First-principles data

Calculations on Ba3Bi2O6 (I4/mmm) with hybrid DFT (HSE06) yield a calculated smallest direct gap of 1.67 eV. With rev-vdW-DF2, we obtain for TlPbSe2 (Pmmn) a net magnetization of 0.00 μB per atom.